- C_Si + H near the 4H-SiC/SiO2 interface (polar faces), 6.4 Å inside 4H-SiC from interface 2, SiO2/4H-SiC on the (000-1) C face: r2SCAN (remark: one site in one model; the passivant doesn't stay bonded at the defect; the same calculation in HSE06 missed its lab check) (+1/0) charge transition level above the VBM of 4H-SiC 1.13 eV, (0/-1) charge transition level above the VBM of 4H-SiC 2.27 eV
- O interstitial near the Al2O3/4H-SiC(0001) interface, 0.4 Å into the amorphous Al2O3 from interface 2, the C face, (000-1), of 4H-SiC against Al2O3, bonded to 1 C + 2 Si at charge +2, bonded to 1 Al + 1 C at charge -2: r2SCAN (remark: one site in one model; a metastable level in HSE06; includes a wider rearrangement of the stack; involves a charge that breaks a bond of the interface's own; not converged with the cell's size; the same calculation in HSE06 missed its lab check) (0/-1) charge transition level above the VBM of 4H-SiC 0.73 eV, (-1/-2) charge transition level above the VBM of 4H-SiC 0.36 eV